Computed values

La$_{2}$ScTe [Cmme, No. 67] was studied in PET-MAD-S 1.6 (machine-learned potential), where its E$_{f}$ equals -0.50 eV/atom.